Task: estimate the r2SCAN+U result for Li2Cr2B4O9(OH)3 in No. 1 (window: 2000 4000).
Answer: ν of the strongest IR band within 2000–4000 cm⁻¹ 3321 1/cm, integrated molar absorption coefficient of the strongest IR line from 2000 to 4000 cm⁻¹ 1803 km/mol per formula unit, volume-normalized sum of IR mode intensities from 2000 to 4000 cm⁻¹ 27.44 km/mol per Å³, IR intensity ratio I_max(2000–4000 cm⁻¹)/I_total(full spectrum) 7 % and maximum zone-center phonon frequency without the nonanalytic correction 3321 1/cm